Task: estimate the ωB97M-V/C-PCM//B3LYP-D4 result for the aqueous cleavage of the Si-C bond of Si(OH)3-CH2SiH3 (a cluster model of SiC or SiCO) by water (helped by ethylenediamine) (with 3 extra explicit water molecules and 1 M etchant, via an associative route) (remark: this method missed its lab check).
Answer: relative Gibbs energy of the pre-reactive complex (25 °C, separated reactants as zero) 6.3 kJ mol⁻¹, ΔG at 25 °C from the separated reactants to the first transition state (Si–O bond formation with hydrogen transfer) 60.0 kJ mol⁻¹, ΔG(INT) vs. separated reactants (adduct, 25 °C) 51.1 kJ mol⁻¹, Gibbs free energy of TS2 (Si–C bond cleavage with H transfer) relative to the separated reactants at 25 °C 114.8 kJ mol⁻¹ and ΔGPC relative to isolated reactants (T = 25 °C) -69.5 kJ mol⁻¹

Q: What does DFT (PBEsol) give for TiO₂ with a rutile-type crystal structure ((111) thin film with 50% of the strain needed to lattice-match IrO₂, C2/m structure, referred to ideal rutile axes a ≤ b) (remark: not checked against measurements)?
A: The a-axis lattice constant is 4.573 Å, the b is 4.573 Å, the lattice parameter c is 2.956 Å, the cell volume divided by the number of formula units is 30.91 Å³ and the maximum angular distortion of the unit cell from 90° is 1.0 deg.

Q: What does RPBE//rev-vdW-DF2 give for the reaction Ti(CH3NCH2)(N(CH3)2)* → Ti(N(CH3)2)* + CH3NCH2* on Si-terminated C49-TiSi2(021) (axes a < c < b) (remark: this method puts whole depositions too far uphill)?
A: The reaction energy with each species adsorbed separately is -0.02 eV.

Task: estimate the rev-vdW-DF2 result for a single Co adatom on bare Ti-terminated TiN(111) (remark: the same calculation in r2SCAN+rVV10 missed its lab check on barriers; the program warned about an electronic state; functionals disagree on its spin).
Answer: surface migration energy by the hopping mechanism, easiest direction 0.160 eV

Q: What does scalar-relativistic PBE0 give for the Na + Ga system (two neutral atoms in free space) (lowest-energy electronic solution found, classical scattering integral over the repulsive part of the pair potential, energy as ECM) (remark: not checked against measurements)?
A: The cross section for momentum transfer at an energy of 100 eV is 2.82 Å², the cross section for momentum transfer at an energy of 300 eV is 1.67 Å², the cross section for momentum transfer at an energy of 1000 eV is 0.795 Å² and the cross section for momentum transfer at an energy of 3000 eV is 0.363 Å².

Q: What does PBE0-D3(BJ)/SMD//B3LYP-D4 with no outer waters give for the reaction of [Cr(H₂O)₆]³⁺ with C₃H₄N₂ in water to yield [Cr(C₃H₄N₂)(H₂O)₅]³⁺ and H₂O (ligand, in any protonation state: pyrazole) (remark: the same calculation in ωB97M-V/SMD missed its lab check; the method's mean absolute error on like measurements is 8.8 log units)?
A: The decadic logarithm of the complexation constant at 25 °C is 5.0.

Q: What does RPBE + defect scattering theory give for interstitial B in cubic silver in Fm-3m?
A: The specific residual resistivity (dilute limit) is 6.43 μΩ cm per at.%.

Q: What does r²SCAN+rVV10 give for monoclinic (P21/c) ZrO₂ with Ga on 3.12% and Sc on 3.12% of cation sites and compensating vacancies on 1.56% of O sites (no applied stress, one SQS realization with cell contents Zr₃₀GaScO₆₃)?
A: The mean static dielectric constant at fixed strain is 19.7, the smallest eigenvalue of the static εr tensor at zero strain change is 16.6, the intermediate principal value of the clamped static dielectric tensor is 20.7 and the highest principal static k value at fixed strain is 21.8.

Q: What does RPBE give for a Ca monovacancy in rhombohedral calcium disilicide in R-3m (remark: the same calculation in r2SCAN missed its lab check on diffusion in compounds)?
A: The effective defect formation energy in the stoichiometric compound at 300 °C is 0.81 eV.

Q: What does ωB97X-D3(BJ) give for gaseous CH2SH⁺ (singlet, cation of: sulfanylmethyl radical)?
A: The vibrational zero-point energy is 0.968 eV, the ω_min (harmonic) is 849 cm-1 and the ω_max (harmonic) is 3270 cm-1.

Task: estimate the RPBE//r²SCAN+rVV10 result for the reaction Ge2H6(g) → GeH3* + GeH3* (dissociative adsorption) at two bonded surface atoms (bare Si and bare Si) on H/Si(110) surface, H-covered everywhere but the reaction site (surface cell area 1.25 nm²) (remark: not checked against measurements; other bonds change too; the product isn't quite the equation's).
Answer: reaction energy ΔE, separated reactants → product -0.24 eV

Task: estimate the PBEsol on rescaled r²SCAN geometries result for a freestanding 0.47-nm-diameter nanowire oriented along the [110] direction of tetragonal titanium aluminide in P4/mmm (indices of the four-atom cell, 3 atoms per repeat, as Al2Ti, 300 K, current along the wire) (remark: not checked against measurements; the relaxation wasn't fully converged).
Answer: ballistic conductance 2.99 G₀, conductance per unit cross-section in the ballistic limit 1.37 ×10¹⁵ S/m², specific ballistic conductance (G/A) divided by its bulk value 1.54, (σ/τ)/(σ/τ)_bulk at equal constant τ 1.81 and majority-spin fraction of the ballistic conductance 65 %